DFT results

monoclinic HfO2 [P21/c], La on Hf's site next to Lu on Hf's site, charge -1, spin 1/2, about C1 symmetry, nucleus: O with 1 O at 2.13 Å, 3 Hf at 2.19 to 2.21 Å and 1 Lu at 2.47 Å, 2.13 Å from the atom with the most spin by HSE06 hybrid DFT (remark: this charge is never the stable one) => isotropic ¹⁷O hyperfine coupling a -71.8 MHz, axial ¹⁷O hyperfine coupling b (A∥ = a + 2b) -64.8 MHz, quadrupole coupling eQVzz/h of ¹⁷O -6.04 MHz, field-gradient asymmetry η 0.19, net spin on the atom (in its Voronoi cell) 0.394 electrons, net s spin on the atom (in its PAW sphere) 0.011 electrons